When the Mg-Rh-Ag compound Mg₆Rh₅Ag (space group Cmmm) is calculated with r2SCAN, the absorption of a small sphere in water (400 to 700 nm) is 23 μm²/μm³ and the absorption of a small sphere in water (700 to 1350 nm) is 5.9 μm²/μm³.